Calculated properties

1. tetragonal ReMoO6 (#129): WC (remark: doubtful: it includes the strain energy of another functional's geometry) total-energy difference E − E(ordered P4212) -12.29 meV/atom